{"compound": "α-quartz SiO2", "space_group": "P3_221, #154", "system": "Cu-N pair (Cu_i–N_O), charge +1, spin 1/2, about C1 symmetry, nucleus: O with 2 Si at 1.67 to 1.68 Å and 1 Cu at 1.93 Å, 1.93 Å from the atom with the most spin", "method": "HSE06", "¹⁷O isotropic hyperfine coupling constant [MHz]": -12.6, "uniaxial hyperfine constant b of the oxygen-17 nucleus (A∥ = a + 2b) [MHz]": -3.89, "CQ(¹⁷O) [MHz]": 5.03, "asymmetry parameter of the electric-field-gradient (EFG) tensor": 0.75, "N↑ − N↓ in the atom's Voronoi cell [electrons]": 0.017, "net s-electron spin within the atom's projector augmented-wave sphere [electrons]": 0.001}
{"compound": "Ru(0001) with 25% of its top-layer atoms replaced by Pt", "method": "r2SCAN+rVV10", "remark": "the added element's arrangement is assumed", "WF [eV]": 5.23}